Computed values

## ZrMg$_{2}$SO$_{3}$ (Cm, No. 8)
optPBE-vdW results
energy of mixing ΔE$_{mix}$ (reference states: Mg$_{2}$ZrO$_{4}$ and Mg$_{2}$ZrS$_{4}$, both in space group C2/m): 57.26 meV atom⁻¹

## Ru$_{2}$Nb (I4/mmm, No. 139)
PET-OMat-S (machine-learned potential) results
lowest Γ-point phonon frequency excluding acoustic modes (imaginary reported as negative): 82.11 cm-1